Computed values

Y2TaS5 [P-3]
functional: r²SCAN+rVV10
density: 4.62 g/cm³
energy above competing phases: 53 meV/atom
cohesive energy: 5.97 eV/atom

Mn2O9W2 [C2/c, monoclinic]
functional: r²SCAN
density: 6.99 g/cm³
energy above competing phases: 45 meV/atom
cohesive energy: 5.88 eV/atom

AlB2Fe2 [I41/amd, tetragonal]
functional: r²SCAN
density: 5.88 g/cm³
energy above competing phases: 9 meV/atom
cohesive energy: 5.37 eV/atom
states at Fermi level: 0.16 per eV per atom

NaCdBi [F-43m]
functional: r²SCAN+rVV10
density: 6.74 g/cm³
energy above competing phases: 48 meV/atom
cohesive energy: 1.96 eV/atom
states at Fermi level: 0.01 per eV per atom

HfLi2Lu3NO11Ta2 [P1, triclinic]
functional: r²SCAN
density: 8.38 g/cm³
energy above competing phases: 49 meV/atom
cohesive energy: 6.94 eV/atom

ZnAl2B2ON4 [P21]
functional: r²SCAN
density: 3.67 g/cm³
energy above competing phases: 124 meV/atom
cohesive energy: 5.73 eV/atom

BaN4Ti2Zn [P3121, trigonal]
functional: r²SCAN
density: 5.10 g/cm³
energy above competing phases: 200 meV/atom
cohesive energy: 5.10 eV/atom

AuCoCuSe3 [P21/c, monoclinic], spin-unpolarized
functional: r²SCAN+rVV10
density: 8.86 g/cm³
cohesive energy: 3.69 eV/atom
states at Fermi level: 0.523 per eV per atom

Mn4O10Si [P42/mnm, tetragonal]
functional: r²SCAN+U
density: 5.05 g/cm³

Ba2C6MgN6O6 [R-3, rhombohedral]
functional: r²SCAN
density: 3.83 g/cm³
energy above competing phases: 2 meV/atom
cohesive energy: 5.95 eV/atom

cubic trihafnium tetranitride [I-43d, cubic], spin-unpolarized
functional: r²SCAN
density: 13.02 g/cm³
cohesive energy: 7.25 eV/atom
measured: Hf3N4 (cubic (c-Hf3N4), I-43d): density = 13.06 g/cm³

Cu5I2O12 [C2/m, monoclinic]
functional: r²SCAN+U
density: 5.41 g/cm³
energy above competing phases: 42 meV/atom

GaSb2Sc [R3m, rhombohedral]
functional: r²SCAN+rVV10
density: 5.39 g/cm³
energy above competing phases: 213 meV/atom
cohesive energy: 3.66 eV/atom
states at Fermi level: 0.18 per eV per atom

H3NiPd11Tl4 [Pmmm, orthorhombic]
functional: r²SCAN
density: 12.69 g/cm³
cohesive energy: 3.65 eV/atom
states at Fermi level: 0.193 per eV per atom

BrHMn2S [I4mm, tetragonal]
functional: r²SCAN+rVV10
density: 4.01 g/cm³
energy above competing phases: 165 meV/atom
cohesive energy: 3.43 eV/atom

F2TeV [I41/amd, tetragonal]
functional: r²SCAN+U
density: 4.24 g/cm³
states at Fermi level: 0.705 per eV per atom